Computed values

When a Ga atom (with a share of the trapped electrons; neighbours O at 1.84, 1.89 and 1.99 Å; nearest metal In at 2.81 Å; 1.64 Å from the defect) at an O vacancy (charge 0; the missing O was bonded to 2 In and 1 Ga; nearest metals Ga at 1.6 Å, In at 1.8 Å, In at 2.4 Å, Ga at 3.3 Å and Zn at 3.4 Å) in melt-quenched amorphous InGaZnO4 (quench rate 3 K/ps) is calculated with r²SCAN ΔSCF (remark: not checked against measurements; a learned potential made the glass), the ΔBE(Ga 2p) relative to the Ga mean in the defect-free film is -0.47 eV.